formula  symmetry  system  functional  remark  number of unpaired electrons in the -2 charge state  Re local moment for q = +3 (PAW sphere) [μB]  Re local moment for q = +2 (PAW sphere) [μB]  Re local moment for q = +1 (PAW sphere) [μB]  Re local moment for q = -1 (PAW sphere) [μB]
ordered Ga0.125Al0.875N  Cm  Re_Ga, an ordered alloy  r2SCAN  the spin is unsure  0.0  0.74  1.52  0.80  3.35